DFT results

Crystal; Case; Theory; Remark; Result
amorphous indium gallium zinc oxide with an atomic ratio of In:Ga:Zn = 10:1:1; O atom (bonded to 3 In and 1 Zn at 2.06 to 2.19 Å), defect-free quenched configuration #5; r²SCAN; "such values missed their lab check; a learned potential made the glass; the sign means little, as η is near 1"; "oxygen-17 quadrupolar coupling C_Q -2.55 MHz; EFG asymmetry parameter η 0.94"
excess carbon atom in a-W4N; in one cell, at the highest saddle of the easiest endless path, with nearby atoms W 2.01, W 2.07, W 2.24, W 2.24, W 2.54 Å away; r²SCAN; a learned potential made the glass; "q_Bader(C) -1.32 e; approximate partial volume of C 4.2 Å3; maximum host-atom displacement (W atom) 0.48 angstrom"